We ran r2SCAN+rVV10 on a surface Hf atom (bonded to 7 O, and to F of the adsorbate; 2.4 Å below the adsorbate-free surface's top heavy atom) beside reacted XeF2 (split into Xe (with no bond to the surface) and 2 × F (on Hf)) on hydroxylated (-111) surface of monoclinic HfO$_{2}$ (2.3 terminal OH/nm², 2.3 bridging OH/nm², 2.3 H$_{2}$O/nm²) (coverage 0.76 per nm²) (remark: other products may be lower) and found that its shortest Hf-O bond distance is 1.99 Å, its maximum Hf–O bond length is 2.60 Å and its length of the Hf-F bond to the adsorbed species is 2.31 Å.